Calculated properties

According to r²SCAN+rVV10, Mg-doped monoclinic ZrO<sub>2</sub> (P21/c) with Mg on 3.12% of cation sites and charge-compensating vacancies on 1.56% of O sites (epitaxially strained to the (001) plane of the polar phase at -2% biaxial strain, in its own lowest-energy orientation, single Zr<sub>31</sub>MgO<sub>63</sub> SQS) has a mean Born effective charge of Mg of 2.27 e, a mean Born effective charge of Zr of 5.27 e and a mean Born effective charge of O of -2.63 e.
At the r²SCAN+rVV10 level, tetragonal (P42/nmc) Hf0.5Zr0.5O2 with Mg on 3.12% of the cation sites and compensating vacancies on 1.56% of the O sites (clamped to the polar phase's (001) plane at +1% biaxial strain, in its own lowest orientation, one quasi-random Zr16Hf15MgO63 cell) (remark: the tetragonal cell is distorted, and is tetragonal only on average) shows a mean Born effective charge of Mg of 2.26 e, a mean Born effective charge of Hf of 5.21 e, a mean Born effective charge of Zr of 5.33 e and a mean Born effective charge of O of -2.63 e.
According to r²SCAN+rVV10, wurtzite ZnO with Mg on 66.7% of the cation sites ((0001) film at -2% biaxial strain, one quasi-random Mg32Zn16O48 cell) has a mean Born effective charge of Mg (perpendicular to c) of 1.85 e, a mean Born effective charge of Mg (along c) of 1.91 e, a mean Born effective charge of Zn (perpendicular to c) of 1.92 e, a mean Born effective charge of Zn (along c) of 2.00 e, a mean Born effective charge of O (perpendicular to c) of -1.87 e and a mean Born effective charge of O (along c) of -1.94 e.
At the r²SCAN+rVV10 level, Mg-doped monoclinic HfO<sub>2</sub> (P21/c) with Mg on 9.38% of cation sites and charge-compensating vacancies on 4.69% of O sites (stress-free, Hf<sub>29</sub>Mg<sub>3</sub>O<sub>61</sub> SQS supercell, one configuration) shows a mean Born effective charge of Mg of 2.23 e, a mean Born effective charge of Hf of 5.01 e and a mean Born effective charge of O of -2.49 e.
At the r²SCAN+rVV10 level, Mg-doped monoclinic ZrO<sub>2</sub> (P21/c) with Mg on 6.25% of cation sites and charge-compensating vacancies on 3.12% of O sites (epitaxially strained to the (001) plane of the polar phase at +2% biaxial strain, in its own lowest-energy orientation, single Zr<sub>30</sub>Mg<sub>2</sub>O<sub>62</sub> SQS) shows a mean Born effective charge of Mg of 2.25 e, a mean Born effective charge of Zr of 5.22 e and a mean Born effective charge of O of -2.60 e.
At the r²SCAN+rVV10 level, Mg-doped monoclinic HfO<sub>2</sub> (P21/c) with Mg on 6.25% of cation sites and charge-compensating vacancies on 3.12% of O sites (epitaxially strained to the (001) plane of the polar phase at 0% biaxial strain, in its own lowest-energy orientation, single Hf<sub>30</sub>Mg<sub>2</sub>O<sub>62</sub> SQS) shows a mean Born effective charge of Mg of 2.24 e, a mean Born effective charge of Hf of 5.06 e and a mean Born effective charge of O of -2.52 e.
According to r²SCAN+rVV10, polar orthorhombic Hf<sub>0.5</sub>Zr<sub>0.5</sub>O<sub>2</sub> (space group 29) with cation-site Mg at 6.25% and compensating O vacancies on 3.12% of the O sublattice ((001) film, biaxial strain ε = 0%, one quasi-random cation arrangement in a Hf<sub>15</sub>Zr<sub>15</sub>Mg<sub>2</sub>O<sub>62</sub> cell) has a mean Born effective charge of Mg of 2.27 e, a mean Born effective charge of Hf of 5.17 e, a mean Born effective charge of Zr of 5.28 e and a mean Born effective charge of O of -2.60 e.
At the r²SCAN+rVV10 level, wurtzite Al0.75Sc0.25N with Mg on 8.33% of the cation sites and Zr on 8.33% of the cation sites (stress-free, one quasi-random Al28Sc12Zr4Mg4N48 cell) shows a mean Born effective charge of Mg (perpendicular to c) of 1.89 e, a mean Born effective charge of Mg (along c) of 2.04 e, a mean Born effective charge of N (perpendicular to c) of -2.77 e and a mean Born effective charge of N (along c) of -2.97 e.
At the r²SCAN+rVV10 level, polar orthorhombic (Pca21) HfO2 with Mg on 3.12% of the cation sites and compensating vacancies on 1.56% of the O sites ((111) film at -3% biaxial strain, one quasi-random Hf31MgO63 cell) shows a mean Born effective charge of Mg of 2.25 e, a mean Born effective charge of Hf of 5.17 e and a mean Born effective charge of O of -2.58 e.
At the r²SCAN+rVV10 level, polar orthorhombic ZrO<sub>2</sub> (space group 29) with cation-site Mg at 9.38% and compensating O vacancies on 4.69% of the O sublattice (stress-free, Zr<sub>29</sub>Mg<sub>3</sub>O<sub>61</sub> SQS supercell, one configuration) (remark: a more distorted form of the stress-free polar phase is lower) shows a mean Born effective charge of Mg of 2.27 e, a mean Born effective charge of Zr of 5.28 e and a mean Born effective charge of O of -2.62 e.